copper at the Σ19 (331)[1-10] symmetric tilt grain boundary in face-centered cubic aluminum, area per solute atom of 0.87 nm²
functional: r²SCAN
remark: only its sign was checked against measurements
Rice-Wang change in the work of separation per solute atom (negative if embrittling) (solute at its most stable site on either fracture surface): 0.23 eV
change in the work of separation per area (solute at its most stable site on either fracture surface): 0.04 J/m²

Ge substituting for Al at the (101)[010] symmetric tilt grain boundary in θ-CuAl2, one solute atom per 0.92 nm²
functional: RPBE
remark: not checked against measurements; a lower structure of the clean boundary exists
Rice-Wang change in the work of separation per solute atom (negative if embrittling) (solute at its most stable site on either fracture surface): -0.55 eV

substitutional Mn on the Cu sublattice at the Al-terminated θ-CuAl2(001)/TiN(001) coincidence interface, areal solute density 1/0.72 nm⁻², commensurate 1:4 surface cells, θ = 0°, ε(TiN) = 0.3%, 0.3%
functional: RPBE
remark: the same calculation in r2SCAN missed its lab check; an idealized interface, with no sites tried inside the TiN
Rice-Wang change in the work of separation per solute atom (negative if embrittling) (solute on the CuAl2 fracture surface): 0.64 eV

boron at the coincidence-lattice interface between the (111) face of Rh and the (0001) face of Ti, areal solute density 1/1.00 nm⁻², commensurate 16:13 surface cells, θ = 13.9°, ε(Ti) = 1.6%, 1.6%
functional: PBEsol
remark: the same calculation in r2SCAN missed its lab check; an idealized interface, with no sites tried inside the Ti; a lower structure may exist; a lower, rearranged form on a fracture surface isn't counted; the conductor would break within itself first
Rice-Wang change in the work of separation per solute atom (negative if embrittling) (solute on the Rh fracture surface): -0.02 eV

Nb-doped Mo(110)/bilayer graphene coincidence interface, one solute atom in 1.12 nm², cells matched 16:22 at the surfaces, in-plane twist 6.2°, graphene strains -0.1% and -2.6%
functional: RPBE+D4
remark: the same calculation in r2SCAN missed its lab check; an idealized interface, with no sites tried inside the graphene; its dispersion energy is unsure; its electronic state is unsure
Rice-Wang change in the work of separation per solute atom (negative if embrittling) (solute on the Mo fracture surface): -0.39 eV

Co at the coincidence interface of Mo(110) with TiN(001), one solute atom per 0.84 nm², matched at 12:10 surface cells, rotated by 26.2°, TiN strained by -1.9% and -4.1%
functional: PBEsol
remark: the same calculation in r2SCAN missed its lab check; an idealized interface, with no sites tried inside the TiN; the fracture surfaces are metastable
Rice-Wang change in the work of separation per solute atom (negative if embrittling) (solute on the Mo fracture surface): -0.10 eV

Sb substituting for Si at the coincidence interface of tetragonal MoSi2(110) with bilayer graphene, one solute atom in 0.71 nm², cells matched 4:13 at the surfaces, in-plane twist 13.9°, graphene strains 2.1% and 1.8%
functional: rev-vdW-DF2
remark: the same calculation in r2SCAN missed its lab check; an idealized interface, with no sites tried inside the graphene
Rice-Wang change in the work of separation per solute atom (negative if embrittling) (solute on the graphene fracture surface): 3.45 eV

Si substituting for Al at the coincidence interface of Al3Sc(111) with Si-terminated 3C-SiC(111), areal solute density 1/1.16 nm⁻², commensurate 4:13 surface cells, θ = 13.9°, ε(SiC) = 4.1%, 4.1%
functional: r²SCAN
remark: this method missed its lab check; an idealized interface, with no sites tried inside the SiC; the conductor would break within itself first
Rice-Wang change in the work of separation per solute atom (negative if embrittling) (solute on the Al3Sc fracture surface): -0.13 eV
change in the work of separation per area (solute on the Al3Sc fracture surface): -0.02 J/m²

tungsten at the coincidence-lattice interface between the (111) face of Cu and the (0001) face of Ti, areal solute density 1/0.66 nm⁻², commensurate 4:3 surface cells, θ = 30°, ε(Ti) = -0.6%, -0.6%
functional: PBEsol
remark: the same calculation in r2SCAN missed its lab check; an idealized interface, with no sites tried inside the Ti; the conductor would break within itself first
Rice-Wang change in the work of separation per solute atom (negative if embrittling) (solute on the Cu fracture surface): 0.84 eV

C at the coincidence interface of Cu(111) with C-terminated 3C-SiC(-1-1-1), areal solute density 1/0.72 nm⁻², commensurate 13:9 surface cells, θ = 13.9°, ε(SiC) = -1.4%, -1.4%
functional: r²SCAN
remark: this method missed its lab check; an idealized interface, with no sites tried inside the SiC
Rice-Wang change in the work of separation per solute atom (negative if embrittling) (solute on the Cu fracture surface): 0.02 eV
change in the work of separation per area (solute on the Cu fracture surface): 0.00 J/m²

N impurity at the bcc-W Σ13(510)[001] STGB, area per solute atom of 0.77 nm²
functional: RPBE
remark: only its sign in r2SCAN was checked against measurements
Rice-Wang change in the work of separation per solute atom (negative if embrittling) (solute at its most stable site on either fracture surface): -1.22 eV

Ti substituting for Cu at the coincidence interface of Al-terminated θ-CuAl2(001) with Ti(0001), one solute atom per 1.08 nm², matched at 3:15 surface cells, rotated by 15°, Ti strained by 0.1% and -3.6%
functional: RPBE
remark: the same calculation in r2SCAN missed its lab check; an idealized interface, with no sites tried inside the Ti; the partner has distorted; the interface was relaxed in a higher electronic state; may depend strongly on the coverage; the conductor would break within itself first; the fracture surfaces are metastable
Rice-Wang change in the work of separation per solute atom (negative if embrittling) (solute on the Ti fracture surface): 1.44 eV